First-principles data

crystal  space group  functional  rigidity modulus [GPa]  Young's modulus [GPa]  transverse contraction ratio  volumetric mass density [g/cm3]  inverse volume compressibility [GPa]  elastic anisotropy index Aᵁ  measured
Ti₄IrPd  P4/mmm, #123  r²SCAN  76.7  200  0.30  8.70  168  0.98  -
Mg₂Ir₂Si  Immm, #71  r²SCAN  58.9  155  0.31  9.25  127  1.0  -
Gd₃CCl₃  I4₁32, #214  r²SCAN  34.7  85.3  0.23  6.24  52.6  0.74  -
Sm₂Mo₂O₇  I4₁/a, #88  r2SCAN+U  89.1  232  0.30  7.08  195  0.00  -
Nb₃Si  I4̄, #82  r²SCAN  67.6  181  0.34  7.47  185  0.67  Nb3Si (hexagonal): density 7.8 g/cm³
Zr5Al3P  P63/mcm  r²SCAN  65.1  163  0.25  5.26  106  0.35  -
YAuOSe  Cmme, #67  r²SCAN  39.3  103  0.31  8.41  89.2  0.89  -
BaSrLa₄O₈  Pmc2₁, #26  r²SCAN  41.8  106  0.27  6.22  69.1  0.58  -
Pd₃Te₈  R3̄, #148  r2SCAN+rVV10  31.2  81.5  0.31  8.04  70.1  0.12  -
BaCd₂P₂  P3̄m1, #164  r2SCAN+rVV10  35.5  88.7  0.25  5.56  58.7  0.14  -
Ni3VSe2S2  Cmm2  r²SCAN  24.1  62.0  0.29  4.91  48.0  0.67  -
SrIr₂Al₁₀  Cmcm, #63  r²SCAN  83.5  203  0.22  5.73  119  0.01  -
Ba₅Sn₂P₆  Pbam, #55  r2SCAN+rVV10  24.2  61.1  0.26  4.67  42.8  0.32  -
CaLaPt₂  Amm2, #38  r²SCAN  29.4  78.5  0.34  9.83  79.5  0.47  -
BaCaMgAs₂  Cmc2₁, #36  r2SCAN+rVV10  30.4  74.6  0.23  4.18  44.0  0.35  -
ZrVO4  C2/m  r2SCAN+U  48.6  131  0.35  4.34  138  1.8  -
Zr₃(AsO₄)₄(O₂)₂  P1̄, #2  r²SCAN  19.3  49.1  0.27  3.42  28.0  3.6  -
NbRh₅Ge  P4/mmm, #123  r²SCAN  112  291  0.29  10.8  233  0.36  -
Nd₄Sb₃  I4̄3d, #220  r2SCAN+rVV10  33.0  84.9  0.29  7.39  66.6  0.31  -
Sr7NbSi2N9  P21/m  r²SCAN  50.7  129  0.27  4.73  91.4  0.39  -
Ta₈Ni  I4/mmm, #139  r²SCAN  72.4  194  0.34  16.1  204  0.03  -
Y₂Pt₄Al₃Si  P4̄m2, #115  r²SCAN  51.7  139  0.34  9.92  148  0.24  -
Nb3Mn8Ir  P3m1  r²SCAN  90.1  212  0.18  8.82  108  0.08  -
Mg₃ZrRh₄  R3̄m, #166  r²SCAN  66.6  173  0.30  7.73  142  0.07  -
Nb₃CAs  Cmcm, #63  r²SCAN  86.9  229  0.32  8.18  200  1.2  -
Ba₄WN₄Cl₂  P2₁/m, #11  r2SCAN+rVV10  17.0  43.6  0.28  5.24  27.2  2.4  -
La₆MnSb₂  P6̄2m, #189  r2SCAN+rVV10  22.8  57.9  0.27  6.39  42.3  0.19  -
La₄Ag₃Zn  Pmm2, #25  r²SCAN  8.8  24.8  0.41  6.91  47.5  5.9  -
Ca₄PdPt₂  R3̄m, #166  r²SCAN  25.9  67.4  0.30  6.52  56.8  0.26  -
h-BN-type magnesium oxide  -  r²SCAN  67.9  175  0.29  3.04  137  2.2  MgO (Fm-3m): shear modulus 128 GPa (recommended reference value G0, fully dense), bulk modulus 162 GPa (300 K); MgO (NaCl type, Fm-3m): Young's modulus 310 GPa (polycrystal); MgO (periclase, Fm-3m): density 3583 kg/m³; MgO (rock salt, Fm-3m): Poisson's ratio 0.182 (298 K, Hill average from single-crystal constants, ultrasonic pulse)
La₂Al₃Sn₃  Pmmm, #47  r²SCAN  24.1  63.7  0.32  5.95  58.2  1.7  -
Ti3CuAl2N  Fd-3m  r²SCAN  126  300  0.19  4.92  163  0.00  -